Simulation summary

| Crystal | System | Theory | Shortest C–Ru bond length between adsorbate and surface [Å] | d_C–H of the adsorbed species [Å] | d_C–O of the adsorbed species [Å] | d_O–H of the adsorbed species [Å] |
|---|---|---|---|---|---|---|
| CHOH* on Ru(10-15) bearing 2.4 pre-adsorbed N,N′-dimethylacetamidinate (Me-amd) ligands per nm² | 1.69 nm² cell, Me-amd: N,N'-dimethylacetamidinate | rev-vdW-DF2 | 2.05 | 1.11 | 1.40 | 0.99 |